Simulation summary

compound  space group  case  theory  result
InCu7O4  C2/m  -  MACE-MPA-0 (machine-learned potential)  mean atomic volume 14.4 Å³ per atom
tetragonal hafnium oxide  -  (001)-plane biaxial strain: +1%  PBE  strain energy 3.710 meV/atom; mean in-plane stress σ∥ (positive = tensile) 5.483 GPa
tetragonal Al4 N1 Sb3  P-4m2  -  PBEsol  volumetric mass density 4.451 g cm⁻³; mean nearest-neighbour distance 2.417 angstrom; a-axis length 4.057 angstrom; cell length c 11.04 angstrom; average first-shell bond length around the Al site 2.440 angstrom
tetragonal Ca1 Sc2 Sn2  P4mm  -  PET-OMAD-S (machine-learned potential)  formation energy per atom -0.30 eV atom⁻¹